hybrid DFT (HSE06) predicts that tetragonal Sc$_2$HfGe$_2$ in P4/mbm, tetragonal has a density of states within about 0.2 eV of the Fermi level of 0.565 states/eV per atom.